Computed values

crystal	space group	theory	remark	alloy formation enthalpy from the P3m1 parent compounds Ga2AlSbAs2 and In2AlSbAs2 [meV atom⁻¹]
monoclinic In4Ga2Al3Sb3As6	Cm	RPBE	doubtful: it includes the strain energy of another functional's geometry	3.194